Calculated properties

Crystal, Space group, Case, Functional, Formation energy [eV]
BaCaSe3Zn, "Cmcm, #63", "V(Ba)^{0} center, 36-atom cell, from the pure elements", DFT (PBEsol), 6.49